rutile SnO$_{2}$ (P4$_{2}$/mnm, no. 136), Zr–vacancy pair moving on the Sn sublattice, path: the lowest for long-range travel, charge -4
functional: HSE06
remark: not checked against measurements
minimum eigenvalue of ΔP$_{ij}$ = P$_{ij}$(saddle) − ⟨P$_{ij}$(ground state)⟩, averaged over orientations, P being the elastic dipole tensor (positive for expansion): -13.2 eV
intermediate principal value of the saddle-point elastic dipole tensor relative to the orientation-averaged ground state (positive = expansive): -5.9 eV
largest principal value of the saddle-point elastic dipole tensor relative to the orientationally averaged ground-state dipole tensor (positive for lattice expansion): 12.4 eV

θ-Al2O3 (C2/m), Fe migration by the interstitial mechanism, path: the lowest for long-range travel along one line, charge +3
functional: r2SCAN
remark: a rival form or path lies close; the supercell may bias an open shell's anisotropy; not checked against measurements
minimum eigenvalue of ΔP$_{ij}$ = P$_{ij}$(saddle) − ⟨P$_{ij}$(ground state)⟩, averaged over orientations, P being the elastic dipole tensor (positive for expansion): -7.1 eV
intermediate principal value of the saddle-point elastic dipole tensor relative to the orientation-averaged ground state (positive = expansive): -1.5 eV
largest principal value of the saddle-point elastic dipole tensor relative to the orientationally averaged ground-state dipole tensor (positive for lattice expansion): 3.5 eV

N2 O1 Si2 (Cmc2$_{1}$, no. 36), Ni$_{i}$ migration, path: the lowest for long-range travel along one line, charge +1
functional: PBEsol
remark: a rival form or path lies close; the supercell may bias an open shell's anisotropy; not checked against measurements
minimum eigenvalue of ΔP$_{ij}$ = P$_{ij}$(saddle) − ⟨P$_{ij}$(ground state)⟩, averaged over orientations, P being the elastic dipole tensor (positive for expansion): 1.1 eV
intermediate principal value of the saddle-point elastic dipole tensor relative to the orientation-averaged ground state (positive = expansive): 2.9 eV
largest principal value of the saddle-point elastic dipole tensor relative to the orientationally averaged ground-state dipole tensor (positive for lattice expansion): 6.1 eV

cubic BAs, Ta$_{i}$ migration, path: the lowest for long-range travel, charge +1
functional: r2SCAN
remark: not checked against measurements
minimum eigenvalue of ΔP$_{ij}$ = P$_{ij}$(saddle) − ⟨P$_{ij}$(ground state)⟩, averaged over orientations, P being the elastic dipole tensor (positive for expansion): -9.5 eV
intermediate principal value of the saddle-point elastic dipole tensor relative to the orientation-averaged ground state (positive = expansive): 1.2 eV
largest principal value of the saddle-point elastic dipole tensor relative to the orientationally averaged ground-state dipole tensor (positive for lattice expansion): 19.4 eV